DFT results

crystal  space group  system  method  remark  formation enthalpy [eV]
BaZrSiO<sub>5</sub>  C2/c  neutral oxygen vacancy (site 2 of 3), supercell size: 32 atoms, reference: pure elements  r2SCAN+rVV10  -  6.54
NbNi<sub>7</sub>  P-6m2  neutral nickel vacancy (site 1 of 3), supercell of 24 atoms, under niobium-rich conditions  PET-OMAD-S (machine-learned potential)  -  1.58
Zr<sub>5</sub>Al<sub>2</sub>Sb  Fmmm  neutral aluminum vacancy, supercell size: 32 atoms, reference: pure elements  LDA  doubtful: it includes the strain energy of another functional's geometry  2.76
HfSnS<sub>2</sub>Te<sub>2</sub>  P-3m1  neutral tellurium vacancy, supercell size: 24 atoms, reference: pure elements  PET-OMAD-S (machine-learned potential)  doubtful: it includes the strain energy of another functional's geometry  2.84
CaSc2Pd2  P4/mbm  neutral H interstitial, 30-atom cell, from the pure elements  PBEsol  -  -0.65
Zn<sub>7</sub>S<sub>6</sub>Se  Imm2  neutral zinc vacancy (site 2 of 4), supercell size: 28 atoms, reference: pure elements  PBEsol  -  4.09
La<sub>5</sub>CSe<sub>4</sub>  I4  neutral hydrogen in an interstitial position, supercell size: 40 atoms, reference: pure elements  optPBE-vdW  doubtful: it includes the strain energy of another functional's geometry  -0.27
WMo9Ge6  C2  neutral N interstitial, 32-atom cell, from the pure elements  BEEF-vdW  doubtful: it includes the strain energy of another functional's geometry  1.90
YbPt2B  P6222  neutral B vacancy, 36-atom cell, from the pure elements  r2SCAN  -  1.83
Ga<sub>2</sub>Al<sub>4</sub>AsSb<sub>5</sub>  P3m1  neutral antimony vacancy (site 2 of 5), supercell size: 36 atoms, reference: pure elements  LAK  doubtful: it includes the strain energy of another functional's geometry  3.50
K<sub>2</sub>SrZn<sub>2</sub>S<sub>4</sub>  C2/m  neutral strontium interstitial, supercell size: 27 atoms, reference: pure elements  r2SCAN  -  0.65
RhPt3Sb8  R-3  neutral Sb vacancy (next to 3 Pt and 1 Sb), 24-atom cell, from the pure elements  WC  -  2.94
Hf2Co12Si7  P-6  neutral Co vacancy (11-fold site), 42-atom cell, from the pure elements  optPBE-vdW  doubtful: it includes the strain energy of another functional's geometry  1.11
Ta<sub>5</sub>MoN<sub>6</sub>  P-6  neutral nitrogen vacancy, supercell size: 36 atoms, reference: pure elements  PET-OMat-S (machine-learned potential)  -  2.35
SrPd<sub>3</sub>P  C2/m  neutral palladium vacancy (12-fold site), supercell size: 30 atoms, reference: pure elements  SevenNet-l3i5 (machine-learned potential)  -  1.19
BaFeCoP2  I-4m2  neutral Ba vacancy, 25-atom cell, from the pure elements  r2SCAN  -  2.48
In<sub>7</sub>AlP<sub>4</sub>As<sub>4</sub>  Pm  neutral indium vacancy (site 7 of 7), supercell size: 32 atoms, reference: pure elements  r2SCAN  -  4.12
Sr<sub>3</sub>Ag<sub>2</sub>  R-3  neutral strontium vacancy (14-fold site), supercell of 30 atoms, under silver-rich conditions  r2SCAN  -  0.53
YSc<sub>5</sub>InN<sub>7</sub>  R3m  neutral yttrium-on-scandium antisite defect (site 2 of 5), supercell size: 42 atoms, reference: pure elements  r2SCAN  -  0.76
In<sub>3</sub>GaAl<sub>3</sub>As<sub>7</sub>  Imm2  neutral arsenic vacancy (site 6 of 7), supercell size: 28 atoms, reference: pure elements  r2SCAN  doubtful: it includes the strain energy of another functional's geometry  3.25
SnSiGe2  Pm  neutral Sn vacancy (next to 3 Ge and 1 Sn), 32-atom cell, from the pure elements  PET-MAD-S 1.6 (machine-learned potential)  -  2.36
Sc<sub>3</sub>Ir<sub>2</sub>NiSn<sub>3</sub>  P31m  neutral tin vacancy, supercell size: 27 atoms, reference: pure elements  LAK  doubtful: it includes the strain energy of another functional's geometry  2.23
HfNi<sub>6</sub>Si<sub>4</sub>  P-6m2  neutral silicon vacancy (9-fold site), supercell size: 33 atoms, reference: pure elements  r2SCAN  -  2.86
SrPb<sub>2</sub>F<sub>6</sub>  Immm  neutral fluorine vacancy (10-fold site), supercell size: 36 atoms, reference: pure elements  r2SCAN  -  5.76